Calculated properties

Within HISS, W substituting for Si (W_Si) in 3C-silicon carbide (spin state with total moment 1 μB for defect charge +1 and 2 μB for defect charge 0) (remark: such values missed their lab check) is found to have a lattice relaxation energy in charge state +1, starting from the relaxed structure of charge state 0 of 0.35 eV, a Huang–Rhys factor for lattice relaxation after the charge-state change 0 → +1, evaluated in charge state +1 of 4.1, a 1D effective phonon energy ħΩ, charge +1, +1/0 CCD of 80 meV, a lattice relaxation energy in charge state 0, starting from the relaxed structure of charge state +1 of 0.35 eV, a Huang–Rhys factor for lattice relaxation after the charge-state change +1 → 0, evaluated in charge state 0 of 4.1 and a 1D effective phonon energy ħΩ, charge 0, +1/0 CCD of 78 meV.
Within r²SCAN, an O self-interstitial (O_i) in polar orthorhombic hafnium oxide [Pca21, #29] (spin state with total moment 0 μB for defect charge 0 and 1 μB for defect charge -1) (remark: a lower electronic state was found; one charge is never the lowest (negative U); such values missed their lab check) is found to have a lattice relaxation energy in charge state 0, starting from the relaxed structure of charge state -1 of 2.10 eV, a Huang–Rhys factor for lattice relaxation after the charge-state change -1 → 0, evaluated in charge state 0 of 42, a 1D effective phonon energy ħΩ, charge 0, 0/-1 CCD of 47 meV and a 1D effective phonon energy ħΩ, charge -1, 0/-1 CCD of 35 meV.